Computed values

At the PBEsol level, rock-salt MgO with 1 Be for Mg in 16 formula units ((111) film at -1% biaxial strain, space group Cm, pseudocubic axes a ≤ b ≤ c, single domain at 0 K and fixed strain) (remark: not checked against measurements; r2SCAN+rVV10 misses the rise in permittivity seen in real (Be,Mg)O films) shows an effective dielectric constant perpendicular to the film plane over a ±1 MV/cm field range of 10.8, a through-thickness polarization induced by a 1 MV/cm field (polarity with the weaker response) of 0.87 μC cm⁻² and an electrostatic energy density stored at 1 MV/cm in the dielectrically stiffer direction along the film normal of 0.43 J/cm³.
According to PBEsol + defect scattering theory, interstitial C in Al2Ca (Fd-3m) (remark: not checked against measurements) has a dρ_0/dc (c → 0) of 15.1 μΩ cm per at.%.